DFT results

At the r2SCAN meta-GGA level, In2Ga2PSb3 (R3m) (on the lattice of In2Ga2AsSb3) shows a density of states within about 0.2 eV of the Fermi energy of 0.071 states/eV per atom. At the TPSS level, HfZrW4 (F-43m) shows a density of states within about 0.2 eV of the Fermi energy of 0.425 states/eV per atom. According to DFT (PBE), LaRh2InPb (I4mm) has a density of states within about 0.2 eV of the Fermi energy of 0.592 states/eV per atom. At the DFT-LDA level, trigonal Ge2InSbTe5 (P3m1, #156) shows a density of states within about 0.2 eV of the Fermi energy of 0.325 states/eV per atom. At the DFT (PBEsol) level, Mn3Al (Pm-3n) shows a density of states within about 0.2 eV of the Fermi energy of 1.391 states/eV per atom, a spin polarisation in the vicinity of the Fermi level of 17.41 % and a highest spin moment of any atom of 0.171 μ_B. According to DFT (PBE), orthorhombic WMoSe6 (Amm2, #38) has a density of states within about 0.2 eV of the Fermi energy of 0.472 states/eV per atom. According to PBE+D3(BJ), monoclinic AuIn (Cm, #8) has a density of states within about 0.2 eV of the Fermi energy of 0.366 states/eV per atom. At the DFT (PBEsol) level, a sheet of NbMoSe2Te2 (-1.5% biaxial strain in its plane) shows a density of states within about 0.2 eV of the Fermi energy of 0.453 states/eV per atom, a strain energy of 3.157 meV/atom and a mean normal membrane stress (tension positive) of -0.781 N/m.